Q: What does RPBE on r²SCAN geometries give for Zr_i in amorphous Ir45Ta55 (largest interstitial voids as initial sites, relaxed, arithmetic mean over sites) (remark: the same calculation in r2SCAN missed its lab check; a learned potential made the glass; single hops understate the barrier to diffusion)?
A: The E_m of the easiest single hop is 1.43 eV.

Task: estimate the PBEsol on r²SCAN geometries result for an extra V atom in amorphous Ti47N33O20 (relaxed from the largest voids, mean over sites) (remark: the same calculation in r2SCAN missed its lab check; a learned potential made the glass; single hops understate the barrier to diffusion).
Answer: E_m of the easiest single hop 1.18 eV

Task: estimate the RPBE on r²SCAN geometries result for Nb_i in amorphous Ti38B25N37 (largest interstitial voids as initial sites, relaxed, arithmetic mean over sites) (remark: the same calculation in r2SCAN missed its lab check; a learned potential made the glass; the glass settled further at some sites; single hops understate the barrier to diffusion).
Answer: E_m of the easiest single hop 2.13 eV and E_sol(TS) of the lowest-barrier hop, ref. bulk Nb 1.82 eV

Task: estimate the PBEsol on r²SCAN geometries result for an extra Au atom in amorphous Ta4N (relaxed from the largest voids, mean over sites) (remark: the same calculation in r2SCAN missed its lab check; a learned potential made the glass; other atoms move most in some hops; some hops don't start from their lowest state; single hops understate the barrier to diffusion).
Answer: E_m of the easiest single hop 2.25 eV and E_sol(TS) of the lowest-barrier hop, ref. bulk Au 1.73 eV